Y6HgIn5 (Cmmm, No. 65)
functional: r²SCAN
formation enthalpy: -0.63 eV atom⁻¹

Sn3S4Te2 (P3m1, No. 156)
functional: r2SCAN+D3(BJ)
formation enthalpy: -0.35 eV atom⁻¹

ordered GaSe0.25S0.75 (Cmmm, No. 65)
functional: PBEsol
formation enthalpy: -0.47 eV atom⁻¹

D022 NbAl3 (I4/mmm, No. 139)
functional: WC
remark: doubtful: it includes the strain energy of another functional's geometry
formation enthalpy: -0.43 eV atom⁻¹

V3W2C2N3 (R3m, No. 160)
functional: r²SCAN
formation enthalpy: -0.48 eV atom⁻¹

ordered Sr0.25Ca0.75Ni (P3m1, No. 156)
functional: PBEsol
formation enthalpy: -0.11 eV atom⁻¹

In4Al3P4Bi3 (R3m)
functional: r²SCAN
formation enthalpy: -0.20 eV atom⁻¹

Ba3GaO4F (I4/mcm)
functional: SevenNet-l3i5 (machine-learned potential)
formation enthalpy: -2.68 eV atom⁻¹

ordered PbCd2Se1.5Te1.5 (Cm, No. 8)
functional: PET-OMat-S (machine-learned potential)
formation enthalpy: -0.41 eV atom⁻¹

Sr2CuO2Cl2 (I4/mmm, No. 139)
functional: LAK
remark: doubtful: it includes the strain energy of another functional's geometry
formation enthalpy: -2.45 eV atom⁻¹

Mg2SnS2Te (P3m1, No. 156)
functional: HSE06
remark: doubtful: it includes the strain energy of another functional's geometry
formation enthalpy: -0.93 eV atom⁻¹

Sc3Ag3CrSe8 (R-3m, No. 166)
functional: PBEsol
formation enthalpy: -0.89 eV atom⁻¹

NaAuCl4 (C2/c, No. 15)
functional: LDA
remark: doubtful: it includes the strain energy of another functional's geometry
formation enthalpy: -0.97 eV atom⁻¹

CuGaSe2 (P42/m, No. 84)
functional: PBEsol
formation enthalpy: -0.29 eV atom⁻¹
lab value: CuGaSe2 (I-42d): formation enthalpy -316.6 kJ/mol

H2HgF4 (C2/m, No. 12)
functional: r2SCAN+D3(BJ)
formation enthalpy: -1.63 eV atom⁻¹

Co2Ti3Ge4 (C2/m, No. 12)
functional: PBEsol
formation enthalpy: -0.54 eV atom⁻¹

Ba4Sn2Sb5 (P2/m)
functional: PET-OMat-S (machine-learned potential)
formation enthalpy: -0.70 eV atom⁻¹

LaBrClI (P-1, No. 2)
functional: PET-OMat-S (machine-learned potential)
formation enthalpy: -2.16 eV atom⁻¹

AuSi4P2 (C2/m, No. 12)
functional: HSE06
formation enthalpy: 0.13 eV atom⁻¹

AgBiTe2 (R-3m, No. 166), started as R-3m
functional: r²SCAN
formation enthalpy: -0.18 eV atom⁻¹

Ca2ScTaO6 (P4/mmm, No. 123)
functional: r²SCAN
formation enthalpy: -3.36 eV atom⁻¹

AlGeP (P3m1)
functional: RPA@r2SCAN
formation enthalpy: -0.48 eV atom⁻¹

CaPbSn2Te4 (Imma, No. 74), Imma order with 46% unlike pairs
functional: mBEEF
remark: doubtful: it includes the strain energy of another functional's geometry
formation enthalpy: -0.65 eV atom⁻¹

Zn4GeSb3 (Pm-3m, No. 221)
functional: LDA
remark: doubtful: it includes the strain energy of another functional's geometry
formation enthalpy: 0.17 eV atom⁻¹